Simulation summary

Compound  Case  Functional  Remark  Result
one added water molecule (whole or as two hydroxyls) in amorphous In-Ga oxide (In:Ga = 1:5)  at a site beside a void where it rests at charge 0 as two hydroxyls, with O bonded to Ga at 1.92 Å, Ga at 2.02 Å, and O bonded to In at 2.18 Å, In at 2.21 Å, Fermi level at the conduction band minimum, against water vapour  HSE06  a learned potential made the glass; not checked against measurements, and a related check on crystals missed; without dispersion; one site in one model  energy required to form the defect in charge state 0 -1.15 eV
CCHC(ads) on Ru(10-15)  -  r²SCAN+rVV10//rev-vdW-DF2  the same calculation in rev-vdW-DF2 missed its lab check  formation energy referenced to gas-phase CH4 and H2 3.36 eV
PO/RuAl(100) (Al-terminated)  -  r²SCAN+rVV10//rev-vdW-DF2  the same calculation in rev-vdW-DF2 missed its lab check  energy of formation from H2O(g), PH3(g) and H2(g) -1.46 eV
incorporated water (one molecule, as H2O or two hydroxyls) in amorphous In-Ga-Zn-O with [In]:[Ga]:[Zn] = 4:2:3  mean over sites beside voids, Fermi level at the conduction band minimum, against water vapour  HSE06  a learned potential made the glass; not checked against measurements, and a related check on crystals missed; without dispersion  formation energy (charge 0, as two hydroxyls) -0.88 eV; formation energy (charge 0, as a whole molecule) -0.30 eV
cyclo-C(C)CCHCHCH adsorption structure on Rh(211)  -  optB88-vdW//rev-vdW-DF2  the same calculation in rev-vdW-DF2 missed its lab check  formation energy referenced to gas-phase CH4 and H2 6.22 eV
CoCl/CoSi2(111) (Si-terminated)  -  rev-vdW-DF2  this method missed its lab check  E_form (ref. Co(s), HCl(g), H2(g)) -1.17 eV
atomic Rh adsorbed on Si-terminated MnP-type RhSi(011) (axes b < a < c)  -  r²SCAN+rVV10//rev-vdW-DF2  the same calculation in rev-vdW-DF2 missed its lab check  formation energy, Rh(s) reference 0.77 eV
NH2NH adsorbed on O-precovered Mo(110) with 6.2 O atoms per nm²  A = 1.12 nm²  RPBE//rev-vdW-DF2  the same calculation in rev-vdW-DF2 missed its lab check on clean surfaces  formation energy referenced to gas-phase NH3 and H2 0.57 eV; ΔE_ads relative to the clean surface (positive = weaker adsorption) 0.02 eV
fluorine substituting for oxygen in amorphous indium gallium zinc oxide (In:Ga:Zn = 2:1:1)  O site originally coordinated by two Zn (1.91, 1.95 Å) and two In (2.13, 2.14 Å), Fermi level at the CBM, relative to ½F2 and ½O2  HSE06 (relaxed in HSE06)  a learned potential made the glass; not checked against measurements; one site in one model; may include the glass's own relaxation  energy required to form the defect in charge state +1 -0.40 eV
H interstitial in 5:1:3 (In:Ga:Zn) amorphous In-Ga-Zn oxide  averaged over 6 sites with the hydroxyl O coordinated by 2 In and 1 Zn, EF at the CBM, referenced to ½H2  HSE06  a learned potential made the glass; not checked against measurements  energy required to form the defect in charge state +1 -1.13 eV
fluorine incorporated in place of oxygen in a low-density amorphous InGaZnO4 network (mass density 4.75 g/cm³)  O site, original bond lengths Ga–O 1.88 Å, In–O 2.10 and 2.22 Å, Zn–O 2.47 Å, EF at the CBM, referenced to ½F2 and ½O2  r²SCAN  a learned potential made the glass; not checked against measurements; one site in one model; may include the glass's own relaxation; in a larger cell the conduction band may take its electrons  energy required to form the defect in charge state -1 0.37 eV
Al(N(CH3)2)3I adsorbed on Al-terminated Al3Ta(110)  -  optB88-vdW//rev-vdW-DF2  the same calculation in rev-vdW-DF2 missed its lab check  formation energy (reference states: Al(s), CH4(g), NH3(g), HI(g), H2(g)) 0.34 eV
cyclo[C(CH2CH3)(SiI2)CHCHCHCH] adsorbed on Ni/Si-terminated NiSi(111)  -  r²SCAN+rVV10//rev-vdW-DF2  the same calculation in rev-vdW-DF2 missed its lab check  reaction energy of formation from gaseous CH4, SiH4, HI and H2 3.59 eV
substitutional nitrogen impurity (N_O) in an amorphous oxide of In and Ga in the atomic ratio 3:1  O site originally coordinated by two Ga (1.84, 1.98 Å) and two In (2.24, 2.43 Å), Fermi level at the CBM, relative to ½N2 and ½O2  HSE06  a learned potential made the glass; not checked against measurements, and a related check on crystals missed; one site in one model  energy required to form the defect in charge state +1 4.66 eV; energy required to form the defect in charge state -1 4.11 eV
F interstitial in 2:3:1 (In:Ga:Zn) amorphous In-Ga-Zn oxide  at a site where it rests at charge -1 as a fluoride ion, with F bonded to Zn at 2.10 Å, In at 2.18 Å, In at 2.55 Å, In at 2.63 Å, Fermi level at the conduction band minimum, against ½F2  HSE06 (relaxed in HSE06)  a learned potential made the glass; not checked against measurements; one site in one model  energy required to form the defect in charge state -1 -3.18 eV
HfBr adsorbed on Si-terminated HfSi(210) (axes b < c < a)  -  r²SCAN+rVV10//rev-vdW-DF2  the same calculation in rev-vdW-DF2 missed its lab check  E_form (ref. Hf(s), HBr(g), H2(g)) -1.34 eV